According to GGA-PBEsol, K2TaNbO6 in Imm2 has an E_mix (ref. KNbO3 and KTaO3, both Amm2) of 2.464 meV atom⁻¹.